Simulation summary

| crystal | symmetry | system | method | remark | result |
|---|---|---|---|---|---|
| hexagonal antiperovskite BiBa3N | - | free holes | r2SCAN with spin–orbit coupling | The undoped crystal's own electrons and holes change the coefficient by 10 μV/K or more up to 10¹⁸ per cm³ at 900 K, and the second set's often at heavier doping and lower temperature too. Those values hang on the gap, and on giving electrons and holes the same relaxation time. r2SCAN usually makes a gap too narrow. HSE06 gives these bands a gap of 0.99 eV | peak τ-scaled power factor σS²/τ at 300 K 3.6 ×10¹⁰ W/(m K² s); peak τ-scaled power factor σS²/τ at 600 K 10 ×10¹⁰ W/(m K² s); peak τ-scaled power factor σS²/τ at 900 K 20 ×10¹⁰ W/(m K² s) |
| hexagonal Zr2HfB6 | P6/mmm | - | r²SCAN | - | phonon cutoff energy 100 meV |
| monoclinic Cd2Ba2Sb3 | C2/m | - | r2SCAN+rVV10 | - | √⟨u²⟩ per Cartesian component for Ba at 298 K 0.111 Å; √⟨u²⟩ per Cartesian component for Cd at 298 K 0.125 Å; √⟨u²⟩ per Cartesian component for Sb at 298 K 0.107 Å |
| hexagonal LaPO4 | P6222 | at T = 600 K | r²SCAN | - | wavenumber below which vibrational modes carry 50% of the heat current 53 cm^-1; wavenumber below which vibrational modes carry 90% of the heat current 219 cm^-1 |
| monoclinic CoBa2Si2O7 | C2/c | at T = 300 K | r2SCAN+U | - | phonon frequency below which 50% of the heat is carried for a grain size of 100 nm 56 cm^-1; phonon frequency below which 90% of the heat is carried for a grain size of 100 nm 213 cm^-1 |
| tetragonal InBa2O3Cl | P4/nmm | - | r²SCAN | - | formation enthalpy -2.6 eV/atom |
| rhombohedral La6TeO12 | R-3 | at T = 600 K | r²SCAN | - | lattice thermal conductivity 2.4 W/m-K; isotope-pure lattice thermal conductivity (LTC) 2.4 W/m-K; κ_L at 100 nm grain size 1.9 W/m-K; lattice thermal diffusivity (D_lat) 1.0 mm²/s; constant-volume volumetric heat capacity ρc_v 2.43 MJ/(m³ K); specific-heat-weighted anharmonic phonon linewidth in percent of frequency 4.5 |
| tetragonal CoNiTeO6 | P42nm | - | PBEsol+U | - | ε_s 21 |
| rhombohedral VKCs2F6 | R-3m | - | r2SCAN+U and HSE06 | - | highest infrared-active longitudinal optical mode frequency 554 cm^-1 |
| hexagonal ordered MoSe0.5S1.5 | P-6m2 | at T = 600 K | r2SCAN+rVV10 | - | median speed of the phonons responsible for heat conduction along the easiest heat-flow direction 3.0 km/s; median lifetime of phonons carrying heat along the best-conducting direction 16 ps |
| cubic SnCoMnTi | F-43m | - | r²SCAN | without LO-TO splitting | highest optical phonon frequency at Γ 229 cm^-1 |
| CaRh2 | Fd-3m | - | r²SCAN | - | frequency of the strongest Raman-active phonon 224 cm^-1 |